Computed values

## Fe4RuIrAl6 (space group I4/mmm)
DFT-PBEsol results
remark: doubtful: the cell and its end members may not have kept one structure
alloy formation enthalpy from the P4/mmm parent compounds Fe₂IrAl₃ and Fe₂RuAl₃: -7.152 meV/atom